{"formula": "SrO (100) (Fm-3m) on top of AlInN2 (110) (Pmc21) [wurtzite (10-10)], fit 2", "xc": "r2SCAN+rVV10", "ideal work of separation (W_sep) [J/m²]": 1.27, "shortest nearest-neighbour distance across the interface [Å]": 1.82, "interface dipole potential [eV]": -2.43}